First-principles data

| Formula | Space group | Method | Formation energy [eV per atom] |
|---|---|---|---|
| Mo6AlSi | Pm-3 | GGA-PBEsol | -0.31 |
| YCu4Ag | F-43m | DFT-LDA | -0.27 |